Calculated properties

the elementary step Ru(C6H6)(chd)(ads) → Ru(cyclo[CCHCHCHCHCH])(chd)(ads) + H(ads) on CN-precovered Ru(0001) (2.5 CN per nm²) (1.59 nm² cell, chd: 1,3-cyclohexadiene) was studied in harmonic transition-state theory on rev-vdW-DF2 (remark: this method missed its lab check on clean surfaces' barriers; an adsorbate's ring lies on the surface, and has nearly left its metal), where its log10 of the backward rate constant in site⁻¹ s⁻¹ at 300 °C and unit coverages equals -17.1.
An O atom (bonded to 3 In and 1 Zn; to 2 In and 2 Zn without the defect; 2.80 Å from the defect) at an O vacancy holding one H (charge -1; as H on metal; the missing O was bonded to 2 In and 2 Zn; nearest metals Zn at 1.8 Å, In at 1.8 Å, Zn at 2.3 Å, In at 2.3 Å and Zn at 3.3 Å) in amorphous ternary oxide containing indium and zinc in a mole ratio of 2 to 1 was studied in r2SCAN (remark: not checked against measurements; a learned potential made the glass; the structure isn't a minimum in HSE06; it may ionize in a larger cell; metals trap two of the electrons, and in HSE06 such forms are almost never as stable as charge +1; without the cell's charged background, about 0.2 eV higher per unit of positive charge; with the core hole its sign may differ), where its ΔE_B(O 1s, initial state) with respect to the pristine-film O average equals -0.25 eV and its initial-state chemical shift of the O 1s XPS binding energy from the same atom's defect-free value equals 0.10 eV.
Within HISS, an O vacancy near the polar 4H-SiC/SiO2 interfaces (model 3) (1.1 Å into the amorphous SiO2 from interface 1, the Si face, (0001), of 4H-SiC against SiO2, at a site bonded to 2 Si) (remark: one site in one model; a metastable level in HSE06; the same calculation in HSE06 missed its lab check) is found to have a (+2/+1) charge transition level above the VBM of 4H-SiC of 1.06 eV and a (+1/0) charge transition level above the VBM of 4H-SiC of 0.99 eV.
The band of the Si-O stretch of O bonded to two Al and Si (one mode per cell) at the reacting site after the step O-H* + SiPh(OMe)3 → O-SiPh(OMe)2* + MeOH on hydroxyl-terminated α-Al2O3(0001) (15.3 μ-OH/nm²) (1.4 nm² cell) was studied in PBEsol (remark: such values missed their lab check in r2SCAN+rVV10; the product may have lower forms), where its harmonic vibrational frequency equals 952 cm^-1.
Within r2SCAN, Zn2SnO4 (P4122) with 12.5% W substitution for Zn (3.1×10²¹ cm⁻³) (periodic array of neutral dopants, site beside 6 O, at the undoped r2SCAN lattice, site symmetry 2, no spin-orbit coupling) (remark: not checked against measurements; the valence band edge is ill-defined) is found to have a first moment of the minority-spin W d-derived conduction-band level, measured from the VBM of 5.27 eV, a lower edge of the minority-spin W d resonance in the conduction band relative to the valence band maximum of 4.49 eV, an upper band edge of the W d level (minority spin) in the CB above the VB edge of 5.84 eV, a filling fraction of the minority-spin W d level resonant with the conduction band of 0.0 % and a percentage of the minority-spin W d level in the conduction band residing on the W atom of 54 %.
Within r2SCAN, cubic cerium(IV) oxide (CeO2) (Fm-3m, no. 225) (fluorite-type structure) is found to have a net Bader charge of O on the site with 4 Ce and 6 O nearest neighbors of -1.19 e.
A vanadium interstitial defect in diamond-cubic germanium (Fd-3m, no. 227) (at the measured lattice, charge +1, spin 2, about Td symmetry, nucleus: Ge with 4 Ge at 2.43 to 2.45 Å, 5.01 Å from the atom with the most spin, mean of 4 alike) was studied in r2SCAN on HSE06 geometries (remark: a mean over unlike nuclei or directions), where its local spin population from Voronoi analysis equals 0.007 electrons.
The Mn-Ca pair (Mn_Ga–Ca_Ga) in alpha-gallium(III) nitride (net spin 2 μB at charge +1 and 3 μB at charge 0) was studied in r2SCAN + one-dimensional multiphonon theory with HSE06 coupling (remark: from an extrapolated curve; other routes probably dominate; such values missed their lab check badly, and real capture can be far faster), where its direct multiphonon electron capture cross-section at 300 K, charge state +1 equals 2e-20 cm².
Within r2SCAN+rVV10//rev-vdW-DF2, Ru(CO)5(ads) → Ru(CO)4(ads) + CO(ads) on RuAl(100) (Al termination, Ru precoverage 22.3 nm⁻²) (1.61 nm² cell) (remark: the same calculation in rev-vdW-DF2 missed its lab check on clean surfaces' barriers; the program warned about an electronic state; an adsorbed state may be short-lived; it may split as it lands; the search may have missed a lower arrangement of the layer; no saddle was found on the path) is found to have a ΔE_max of the proposed path vs. adsorbed reactant of 0.05 eV.
Within HSE06 ΔSCF, a Si atom (bonded to 2 O at 1.67 Å, 1 B at 1.95 Å and 1 Si at 2.39 Å; bonded to the added B; 0.4 Å into the amorphous SiO2 from the interface) at a Si dangling bond (backed by three Si, a centre of the Pb family) with B in place of the Si (charge -1; spin moment 1 μB; 1.1 Å into the Si from the interface) in a stack of SiO2 on Si(001) (model 3) (remark: atoms' shifts narrowly missed their lab check; one small model of the interface; the mean of any spin-split line; the frozen core made Si's shifts 12% too large in test molecules; includes this model's interface dipole) is found to have a Si 2p binding energy shift with respect to the average in the interior of defect-free silicon of 1.02 eV.
An O atom (bonded to 3 Ga; 3.05 Å from the defect) at an O vacancy with one H 4.3 Å away (charge +1; as H on metal; the missing O was bonded to 1 In and 2 Ga; the metals nearest to the vacant site are Ga at 1.9 Å, In at 2.0 Å, Ga at 2.3 Å, In at 2.9 Å and Ga at 3.5 Å) in amorphous ternary oxide containing indium and gallium in a mole ratio of 1 to 2 was studied in r2SCAN (remark: such values missed their lab check; a learned potential made the glass), where its ¹⁷O C_Q equals 6.46 MHz and its electric-field-gradient (EFG) asymmetry η equals 0.23.
An O atom (bonded to 4 Zn; 2.84 Å from the defect) at an O vacancy holding one H (charge +1; as H on metal; the missing O was bonded to 4 Zn; nearest metals Zn at 1.9 Å, Zn at 2.0 Å, Zn at 2.0 Å, Zn at 2.6 Å and In at 3.0 Å) in amorphous ternary oxide containing indium and zinc in a mole ratio of 1 to 5 was studied in LAK on r2SCAN geometries (remark: such values missed their lab check; a learned potential made the glass), where its ¹⁷O C_Q equals 3.85 MHz.
The W-Lu pair (W_Hf–Lu_Hf) in monoclinic hafnium dioxide (P2_1/c, no. 14) (charge -1, spin 1, about C1 symmetry, nucleus: Hf with 7 O at 2.05 to 2.25 Å, 3.41 Å from the atom with the most spin) was studied in DD-PBE0 on HSE06 geometries, where its local spin population from Voronoi analysis equals 0.004 electrons.
Within harmonic transition-state theory on RPBE//rev-vdW-DF2, the cleavage of SiHCl3* into SiCl3* and H* on the (100) face of Co/Si-terminated CoSi predosed with 0.6 iPr-dad per square nanometre (1.56 nm² cell, iPr-dad: 1,4-diisopropyl-1,4-diazabutadiene) (remark: may be too fast, as any rise to the separated fragments isn't counted) is found to have a log10 of the forward rate coefficient in s⁻¹ at 200 °C of 10.9, a log10 of the forward rate coefficient in s⁻¹ at 300 °C of 11.3, a log10 of the forward rate coefficient in s⁻¹ at 400 °C of 11.6 and a log10 of the reactive sticking coefficient at 300 °C, neglecting site blocking by the layer of -0.9.
the aqueous conversion of [Sr(C10H12N2O8)(H2O)3]²⁻ (tricapped trigonal prismatic, singlet, ligand bound by 2 amine N and 4 carboxyl O) to [Sr(C10H12N2O8)(H2O)2]²⁻ (dodecahedral, singlet, ligand bound by 2 amine N and 4 carboxyl O) (balanced by liquid water; ligand, in any protonation state: ethylenediaminetetraacetate) was studied in r2SCAN-D4/SMD//B3LYP-D4 with no outer waters (remark: not checked against measurements), where its ΔG° at 25 °C equals -14.4 kJ/mol.
Within r2SCAN on HSE06 geometries, N on Si's site next to Se on Si's site in diamond cubic Si (Fd-3m) (charge 0, spin 1/2, about C3v symmetry, nucleus: Si with 4 Si at 2.36 Å, 5.88 Å from the atom with the most spin, mean of 6 alike) (remark: the cell is far too small for this state; sensitive to the k-mesh; the isotropic part lacks core polarization) is found to have a ²⁹Si isotropic hyperfine coupling constant of -14.5 MHz and a ²⁹Si dipolar hyperfine coupling T (A∥ = a_iso + 2T) of -0.43 MHz.
An O atom (in C5MoO5; bonded to C, and to 3 Ta of the surface; one of 3 alike) of the adsorbed product of the step Mo(CO)6 → Mo(CO)5* + CO* on bare Ta(110) surface (coverage 0.81 per nm²) was studied in r2SCAN+rVV10 (remark: the product may have lower forms), where its bonded O–C distance equals 1.39 Å, its minimum adsorbate–substrate bond length d(O–Ta) equals 2.23 Å, its longest O–Ta(surf) bond length equals 2.31 Å and its vertical offset Δz from the highest non-H atom of the pre-adsorption surface equals 1.5 Å.
Within transition-state theory on r2SCAN on r2SCAN+rVV10 geometries, one HF molecule in amorphous SiO_x network with stoichiometry x = 1.5 (represented by Si44O66) (remark: not checked against measurements; the glass is a bond-switching model; may hold only below about 10^2 Pa; uncertain by an order of magnitude or more; a real film may be far more permeable; in some cells a lower path may be missing) is found to have a log₁₀[P/(mol m⁻¹ s⁻¹ Pa⁻¹)] for the dilute gas at 25 °C, 5-cell median of -19.6.
Within B3LYP-D4/C-PCM, the second TS of Si-N bond scission by the HF2⁻ ion in aqueous solution (Si(NH2)3-NH2 cluster model of silicon nitride) (6 further explicit waters, etchant at 1 mol/L, associative path; at this point: Si-N breaks) is found to have a Si(central)–N(leaving) bond length of 2.989 Å and a modulus of the imaginary frequency ω_i of 105 cm^-1.
Within r2SCAN, polar orthorhombic ZrO2 (space group Pca2_1) with 6.25% of the cations replaced by Y and 6.25% by V (stress-free, one quasi-random Zr28Y2V2O64 cell, uniform polarization reversal through the tetragonal structure) (remark: not checked against measurements) is found to have an end-point energy difference of the switching path (final minus initial) at fixed dopant arrangement of -3.9 meV per formula unit and a spontaneous polarization P_s (half the switched charge along c) of 36.8 μC cm⁻².
Within detailed balance with unit sticking on RPBE//rev-vdW-DF2, c-CH(SiH3)CHCHCHCH on Ti5Si3(0001) with mixed Si/Ti termination (remark: the same calculation in rev-vdW-DF2 missed its lab check on binding energies; the program warned about an electronic state; some starts fell apart, so it may be short-lived) is found to have a log10(k_d/s⁻¹) for desorption at 200 °C of 1.1, a log10(k_d/s⁻¹) for desorption at 300 °C of 4.0 and a log10(k_d/s⁻¹) for desorption at 400 °C of 6.1.
the Ni(CH3)Cl···Ga(CH3)2Cl product complex formed by gas-phase ligand exchange between NiCl2 and Ga(CH3)3 (triplet) was studied in ωB97X-D3(BJ), where its molar entropy at 298 K and 1 bar referenced to the isolated reactants equals -145.9 J/(mol K), its chlorine–gallium interatomic distance for the additional bond joining the reactants equals 2.38 Å, its MBO of the extra Cl–Ga bond between the two reactants equals 0.49, its sum of Hirshfeld charges on the atoms of the first reactant equals -0.01 e and its net unpaired spin population on the atoms from the first reactant equals 1.78.
Within binary-encounter-Bethe (BEB) theory on G0W0 levels//ωB97X-D3(BJ), gaseous SrI2 (name: strontium diiodide) (remark: not checked against measurements) is found to have a Maxwellian electron-impact ionization rate coefficient at T_e = 2 eV of 1.4e-15 m³/s, a Maxwellian electron-impact ionization rate coefficient at T_e = 3 eV of 9.1e-15 m³/s, a Maxwellian electron-impact ionization rate coefficient at T_e = 5 eV of 4.4e-14 m³/s and a Maxwellian electron-impact ionization rate coefficient at T_e = 10 eV of 1.7e-13 m³/s.
An O atom (bonded to 3 Ga; 2.64 Å from the defect) at an O vacancy holding one H (charge +1; as H on metal; the missing O was bonded to 3 Ga; nearest metals Ga at 1.6 Å, Ga at 2.8 Å, Ga at 3.0 Å, Ga at 3.1 Å and Ga at 3.3 Å) in amorphous Ga2O3 was studied in r2SCAN (remark: not checked against measurements; a learned potential made the glass; without the cell's charged background, about 0.2 eV higher per unit of positive charge; with the core hole its sign may differ), where its ΔE_B(O 1s, initial state) with respect to the pristine-film O average equals -0.64 eV and its initial-state chemical shift of the O 1s XPS binding energy from the same atom's defect-free value equals 0.11 eV.
gaseous Sc(NEtMe)2(OH) (name: bis(ethylmethylamido)(hydroxo)scandium) was studied in G0W0@ωB97X-D3(BJ)//ωB97X-D3(BJ) (remark: not checked against measurements), where its binding energy of the occupied level numbered 13 from the HOMO, degenerate sets counted once equals 15.3 eV, its binding energy of the occupied level numbered 14 from the HOMO, degenerate sets counted once equals 15.6 eV, its binding energy of the occupied level numbered 15 from the HOMO, degenerate sets counted once equals 15.7 eV, its binding energy of the occupied level numbered 16 from the HOMO, degenerate sets counted once equals 15.9 eV, its binding energy of the occupied level numbered 17 from the HOMO, degenerate sets counted once equals 18.9 eV and its binding energy of the occupied level numbered 18 from the HOMO, degenerate sets counted once equals 21.2 eV.
Within HSE06, the Mg-C pair (Mg_Zr–C_O) in monoclinic zirconium oxide (P2_1/c, no. 14) (charge +1, spin 1/2, on the O site with 3 Zr at a mean 2.09 Å, about C1 symmetry, nucleus: Mg with 4 O at 1.95 to 2.05 Å and 1 C at 2.10 Å, part of the defect, 2.1 Å from the atom with the most spin) (remark: this charge is never the stable one; the isotropic part lacks core polarization) is found to have an A_iso(²⁵Mg) of -43.0 MHz and an axial component b of the ²⁵Mg hyperfine tensor (A_∥ = A_iso + 2b) of -3.19 MHz.
Within PBEsol on r2SCAN geometries, Na dissolved in cubic AlOs (Pm-3m, no. 221) (rich limits set by the pure elements or spontaneous vacancies, ignoring other compounds) (remark: the same calculation in r2SCAN missed its lab check; this route is in doubt) is found to have a Q (V_Os mechanism, equilibrium, Os-rich, from the most stable site) of 4.06 eV, an activation energy for Al-vacancy-mediated diffusion at equilibrium under Os-rich conditions, referenced to the most stable site of 6.95 eV, an activation energy for Os-vacancy-mediated diffusion at equilibrium under Al-rich conditions, referenced to the most stable site of 3.36 eV and a Q (V_Al mechanism, equilibrium, Al-rich, from the most stable site) of 9.06 eV.
Within r2SCAN-D4/SMD//B3LYP-D4 with 12 explicit outer waters, the complexation reaction [MoO4]²⁻ + C6H6O3 = [MoO3(C6H5O3)(OH)]²⁻ in water (ligand, in any protonation state: maltolate) (remark: not checked against measurements, and ωB97M-V/SMD's mean absolute error on binding constants is 2.5 log units) is found to have a log K at 25 °C of 0.3.
Within ωB97X-D3(BJ), an intermediate of the gas-phase protolysis Ir(hfac)(CO)2 + N2H4 → Ir(NH2NH)(CO)2 + Hhfac (singlet, whose only reacting bonds are the old H-N and the new Ir-N; Hhfac: hexafluoroacetylacetone (enol), hfac: hexafluoroacetylacetonate) is found to have a molar entropy at 298 K and 1 bar referenced to the isolated reactants of -148.6 J/(mol K) and a sum of Hirshfeld charges on the atoms of the first reactant of -0.43 e.
Within HSE06 on r2SCAN geometries, Mo-substituted In2O3 (Ia-3, 3.12% of In atoms replaced, dopant density 9.5×10²⁰ cm⁻³) (periodic array of neutral dopants, site beside 6 O, at the undoped r2SCAN lattice, site symmetry -3, no spin-orbit coupling) (remark: not checked against measurements; another form is close in energy, and other methods may prefer it; other states lie between the host-like edges) is found to have a calculated E_g between filled and empty bands (doped supercell, sampled k-points) of 0.238 eV.
Within RPBE ΔSCF on r2SCAN+rVV10 geometries, a surface O atom (bonded to 3 W, and to Al of the adsorbate; 0.2 Å above the adsorbate-free surface's top heavy atom; one of 2 alike) beside the adsorbed product of the step AlMe3 → AlMe2* + Me* on (110) surface of tungsten with a 2×1 superstructure of oxygen in threefold hollows at half-monolayer coverage (coverage 0.88 per nm²) (remark: its lab check passed, but had no case like this; the product may have lower forms) is found to have an O 1s BE (vs. E_F, one-point calibration to experiment) of 531.10 eV.
Within HSE06 ΔSCF on r2SCAN geometries, a metal with a share of the trapped electrons at an O vacancy holding one H (charge -1; with two electrons trapped on metals) in amorphous In-Zn oxide (In:Zn = 1:1) (remark: not checked against measurements; a learned potential made the glass; without the cell's charged background, about 0.2 eV higher per unit of positive charge; most sites may ionize in a larger cell; most sites are probably less stable than at charge +1) is found to have a Zn 2p ⟨ΔE_b⟩ over 7 Zn sites (zero at the mean Zn binding energy of the film without defects) of 0.04 eV, a lowest Zn 2p binding energy shift among 7 Zn sites with respect to the Zn average in the defect-free film of -0.39 eV and a Zn 2p BE shift vs. the defect-free film's Zn mean (highest of 7 sites occupied by Zn) of 0.48 eV.